1. wurtzite aluminum nitride (P63mc), Y–Be defect pair (YAl–BeAl), charge 0, spin 1/2, about C1 symmetry, nucleus: N with 1 Be at 1.83 Å, 2 Al at 1.92 to 1.94 Å and 1 Y at 2.19 Å, with the most spin: hybrid DFT (HSE06) principal ¹⁴N hyperfine value (smallest in size) 1.50 MHz, principal ¹⁴N hyperfine value (middle in size) 1.61 MHz, principal ¹⁴N hyperfine value (largest in size) 99.4 MHz, core-polarization part of the isotropic ¹⁴N hyperfine coupling -32.6 MHz